Calculated properties

With optB88-vdW//rev-vdW-DF2, we obtain for cyclo[CH(SiH)CHCHCHCH](ads) → C5H5(ads) + SiH(ads) over Co/Si-terminated CoSi (100) (remark: not checked against measurements) an energy of reaction with all species adsorbed separately of 0.27 eV.
With rev-vdW-DF2, we obtain for the MoO2I2* + Al* → MoO2I* + AlI* step on the (321) surface of Mo (remark: this method puts whole depositions too far uphill) an energy of reaction with all species adsorbed separately of 0.18 eV.
Calculations on TiBr3* → TiBr2* + Br* on C49 TiSi2(021) (Si-terminated, a < c < b setting) with RPBE//rev-vdW-DF2 (remark: this method puts whole depositions too far uphill; the surface itself rearranges) yield an energy of reaction with all species adsorbed separately of -0.42 eV.
Calculations on the CCCHO* + O* → CCCO* + OH* step on the (10-15) surface of Ru with r2SCAN+rVV10//rev-vdW-DF2 (remark: not checked against measurements) yield an energy of reaction with all species adsorbed separately of 0.34 eV.
Calculations on the reaction BHOC(CF3)(CHC(CF3)(O))* → BOC(CF3)(CHC(CF3)(O))* + H* on Rh(211) with RPBE//rev-vdW-DF2 (remark: not checked against measurements) yield an energy of reaction with all species adsorbed separately of -0.61 eV.
With RPBE//r2SCAN+rVV10, we obtain for the reaction N-SiH2(NEt2)* + H → N-SiH(NEt2)* + H2 (hydrogen abstraction by a radical; following N-H* + SiH2(NEt2)2 → N-SiH2(NEt2)* + HNEt2; the grafted Si is bonded to one NH of the surface) on β-Si3N4(0001) terminated with 6.0 NH2 and 6.0 NH groups per nm² (lateral cell size 1.50 nm²) (remark: not checked against measurements) a ΔE_rxn (separated reactants → separated products) of -0.79 eV, a pre-desorption reaction energy E_rxn (vs. separated reactants) of -0.79 eV and a ΔE_des (gaseous product) of 0.00 eV.
With RPBE//rev-vdW-DF2, we obtain for the elementary step CHNH2* + * → CNH2* + H* on RuAl(100) with Al termination (remark: not checked against measurements) an energy of reaction with all species adsorbed separately of 0.47 eV.
With HSE06-D3(BJ)//r2SCAN+rVV10, we obtain for the reaction O-H* + HfCp(NMe2)3 → O-Hf(C5H5)(NMe2)2* + HNMe2 (HfCp(NMe2)3 = (cyclopentadienyl)tris(dimethylamido)hafnium) at a full inhibitor layer of aniline (bound by aniline + OH* → C6H6N* + H2O; 4.2 per nm²), less one molecule per cell, on amorphous HfO2 surface with an OH density of 6.7 nm⁻² (slab cell with a surface area of 1.19 nm²) (remark: not checked against measurements; a surface atom is drawn up, over an unknown barrier; one patch of a glass that a learned potential made) an adsorbed-product state energy with respect to the isolated reactants of 0.24 eV and a ΔE_rxn (separated reactants → separated products) of 0.26 eV.
With PBE0-D3(BJ) on r2SCAN+rVV10 geometries, we obtain for the reaction Si-CH3 + H2O → Si-OH + CH4 of one molecule with one Si-CH3 bond in amorphous SiCN:H with a hydrogen content of 39 at.% (simulation cell Si36N22C28H54) (averaged over 3 representative bonds) (remark: the same calculation in r2SCAN+rVV10 missed its lab check on reaction energies; the glass is a bond-switching model) an energy of reaction (referenced to the free gas and pristine glass, with the byproduct desorbed to the gas phase, negative when favorable) of -1.09 eV.
With r2SCAN+rVV10, we obtain for the reaction Ru(EtCp)2 → C14H17Ru* + H* (by C-H scission, on the surface's metal atoms; Ru(EtCp)2 = bis(ethylcyclopentadienyl)ruthenium) at a full inhibitor layer of 1,3-dimethylimidazol-2-ylidene (bound by IMe → C5H7N2* + ½ H2; 3.4 per nm²), less one molecule per cell, on bare TiN(100) surface (slab cell with a surface area of 1.78 nm²) (remark: not checked against measurements; other bonds change too) an adsorbed-product state energy with respect to the isolated reactants of 0.14 eV.
With r2SCAN+rVV10, we obtain for the reaction In-O + H2O → In-OH + H-O of one molecule with one In-O bond in amorphous In2O3 (lowest found in a search over such bonds) (remark: this method missed its lab check on reaction energies; a learned potential made the glass; the search is unsure in glasses with a metal; the attacked bond doesn't fully break) an overall reaction energy from the free gas molecule and guest-free glass to the product (negative if downhill) of -0.67 eV.
With RPBE//rev-vdW-DF2, we obtain for the reaction AlH(CH3)2I* + Cu* → Al(CH3)2I* + CuH* on Al-terminated θ-CuAl2(001) (remark: this method puts whole depositions too far uphill; the surface itself rearranges) an energy of reaction with all species adsorbed separately of -0.05 eV.
With RPBE//rev-vdW-DF2, we obtain for the reaction TaH(Cp)* → Ta(Cp)* + H* on Si-terminated TaSi2(10-12) (remark: this method puts whole depositions too far uphill) an energy of reaction with all species adsorbed separately of 0.05 eV.
With rev-vdW-DF2//r2SCAN+rVV10, we obtain for the reaction [S]* + MoCp2H2 → H* + [S]MoH(C5H5)2* (MoCp2H2 = bis(cyclopentadienyl)dihydridomolybdenum) at a full inhibitor layer of butanethiol (bound by BuSH → C4H9* + S* + ½ H2; 2.7 per nm²) on pristine W(110) (slab cell with a surface area of 1.48 nm²) (remark: not checked against measurements) an adsorbed-product state energy with respect to the isolated reactants of 0.29 eV and a ΔE_rxn (separated reactants → separated products) of 2.97 eV.
Calculations on the decomposition of adsorbed Ti(CH3C(CH2)CH3)(CH3)Cl2 to adsorbed Ti(CH3)Cl2 and CH3C(CH2)CH3 on the aluminum-terminated (110) surface of γ-TiAl with optB88-vdW//rev-vdW-DF2 (remark: this method puts whole depositions too far uphill) yield an energy of reaction with all species adsorbed separately of 0.00 eV.
Calculations on decomposition of adsorbed CH3N(CH3)CH2CN(CH3)CH3 to adsorbed CH3N(CH3)CCH2 and adsorbed N(CH3)2 on Al/Ni-terminated NiAl(110) with r2SCAN+rVV10//rev-vdW-DF2 (remark: not checked against measurements) yield an energy of reaction with all species adsorbed separately of -0.15 eV.
Calculations on the reaction [C6H8]H* + RuO4 → [C6H8]ORuO2(OH)* at a full inhibitor layer of 1-hexyne (bound by BuCCH → C6H9* + ½ H2; 6.1 per nm²) on pristine Cu(111) (slab cell with a surface area of 1.48 nm²) with optB88-vdW//r2SCAN+rVV10 (remark: not checked against measurements) yield an adsorbed-product state energy with respect to the isolated reactants of -1.15 eV.
With r2SCAN+rVV10, we obtain for the reaction Si-C + H2 → Si-H + H-C of one molecule with one Si-C bond in amorphous SiBCN with 8% H (modelled as Si28B24N54C8H10) (mean over 3 typical bonds) (remark: this method missed its lab check on reaction energies; the glass is a bond-switching model; this glass's gap and easiest reactions may be those of defects; many such bonds gave no path) an overall reaction energy from the free gas molecule and guest-free glass to the product (negative if downhill) of 0.91 eV.
With RPBE//rev-vdW-DF2, we obtain for Ti(C6H6)2(a) → Ti(C6H6)(a) + C6H6(a) at the Al-terminated Al3Ti(110) surface (remark: this method puts whole depositions too far uphill) an energy of reaction with all species adsorbed separately of -1.24 eV.
With rev-vdW-DF2, we obtain for the splitting of surface-bound Mo(NH)I3 into surface-bound Mo(NH)I2 and one iodine adatom on the (001) face of beta-Mo2N terminated by molybdenum and nitrogen (remark: this method puts whole depositions too far uphill; the program warned about an electronic state) an energy of reaction with all species adsorbed separately of -0.60 eV.
With rev-vdW-DF2, we obtain for the reaction AlH2(N(CH3)2)* → AlH(N(CH3)2)* + H* on Al/Ir-terminated IrAl(110) (remark: this method puts whole depositions too far uphill; a bond is so stretched that an adsorbate may be little more than its pieces) an energy of reaction with all species adsorbed separately of -0.21 eV.
With optB88-vdW//rev-vdW-DF2, we obtain for the reaction Mo(CO)2* → Mo(CO)* + CO* on Si-terminated hexagonal MoSi2(10-11) (remark: this method puts whole depositions too far uphill; the surface itself rearranges) an energy of reaction with all species adsorbed separately of 0.53 eV.
With RPBE//rev-vdW-DF2, we obtain for the decomposition of the NiCl adsorbate to Ni and Cl adatoms on silicon-terminated NiSi2(111) (remark: this method puts whole depositions too far uphill) an energy of reaction with all species adsorbed separately of -0.26 eV.
With ωB97M-V//r2SCAN+rVV10, we obtain for the reaction O-H* + HfI4 → O-HfI3* + HI at a full inhibitor layer of butylphosphonic acid (bound by BuPO3H2 + OH* → PC4H10O3* + H2O; 3.4 per nm²), less one molecule per cell, on amorphous SiO2 surface with an OH density of 4.1 nm⁻² (slab cell with a surface area of 1.45 nm²) (remark: not checked against measurements; one patch of a glass that a learned potential made; the slab has a lower form) an adsorbed-product state energy with respect to the isolated reactants of -1.11 eV.